Calculated properties

crystal  symmetry  system  method  remark  result
SrYAgSe3  P21/m  (010) surface, 8.2 Å film  HSE06  -  electron affinity 3.08 eV
La$_4$Cu$_2$O  I4/mmm  (1 0 0) facet, 9.8 Å slab  SevenNet-0 (machine-learned potential)  -  specific surface energy 0.49 J m-2
Ta$_{11}$Ru  Immm  (0 0 1) facet, 6.9 Å slab  PBEsol  -  specific surface energy 2.83 J m-2
Li2HgSnS3Te  Cm  -  HSE06  -  harmonic mean of the directional hole effective masses 0.835 m_e
Ta$_5$WC$_6$  C2/m  neutral Ta vacancy (site 2 of 3), 36 atoms per supercell, pure elements as reference  PET-OMat-S (machine-learned potential)  -  E$_f$ 3.01 eV
LaAu$_2$ZnAl$_2$  P$\bar{3}$m1  -  r2SCAN  -  lattice parameter a 4.396 Å; lattice parameter c 7.222 Å; density 8.962 g/cm3; avg. NN distance r$_{NN}$ 2.724 Å; smallest interatomic separation 2.545 Å
Sr5CaZn4  P4/mmm  (110) surface, 10.9 Å film  PBEsol  -  E$_{vac}$ − E$_F$ 2.75 eV
Cr$_2$PdTe$_6$  P$\bar{3}$1m  ultrathin sheet, layer number N = 1  vdW-DF-C09  -  net magnetization 0.57 μ_B/atom
ordered HfS$_{1.4}$Se$_{0.6}$  Cm  ultrathin sheet, 2L  HISS  doubtful  electron band mass 0.43 m_e
TiCl$_2$  R3m  ultrathin sheet, 3L  HSE06+D3(BJ)  -  computed band gap 1.31 eV
Sc3ZnAl3Si2  P-62m  (10-10) surface, 11.6 Å film  HISS  doubtful: it includes the strain energy of another functional's geometry  specific surface energy 1.31 J m-2
IrCo$_2$Ni  P$\bar{6}$m2  -  PBEsol  without LO-TO splitting  highest Γ-point phonon frequency 298 1/cm
Nb$_3$Se$_2$  I4/mmm  -  optB88-vdW  -  atomic volume 20.1 Å^3/atom
Cu$_6$TaNbSe$_8$  F$\bar{4}$3m  As atom occupying a Se lattice site (next to 3 Cu and 1 Nb), 12.5% As-doped  HSE06  -  computed max. energy gap near E$_F$ 2.031 eV; computed highest occupied to lowest unoccupied eigenvalue gap 0.000 eV
WRu$_3$Si$_2$  P4/mmm  -  TASK  -  mean density of states in a window of roughly ±0.4 eV centred on E$_F$ 0.354 states/eV per atom
Cs$_2$RbGaF$_6$  Fm$\bar{3}$m  (1 1 0) facet, 6.5 Å slab  rev-vdW-DF2  -  electron affinity 2.03 eV